First-principles data

r²SCAN run on underdense amorphous InGaZnO4 of density 4.75 g/cm³, O atom (bonded to 2 Ga and 1 Zn; 3.45 Å from the defect) at interstitial H (charge +1; as a hydroxyl; nearest metals Ga at 2.5 Å, Ga at 2.5 Å, Zn at 2.6 Å, In at 2.9 Å and In at 3.2 Å) (remark: such values missed their lab check; a learned potential made the glass; the structure isn't a minimum in HSE06) finished: ¹⁷O quadrupolar coupling constant C_Q = 4.97 MHz, EFG tensor asymmetry = 0.68